{"formula": "orthorhombic ZnCd₄S₃Se₂", "sg": "Immm, orthorhombic", "xc": "DFT-r2SCAN", "formation enthalpy [eV per atom]": -0.65}
{"formula": "orthorhombic Nb₁₃Pd₃", "sg": "Amm2, orthorhombic", "case": "hafnium replacing niobium (site 5 of 7), 1/26 substitution", "xc": "DFT-HSE06", "energy of substitution [eV]": 0.10}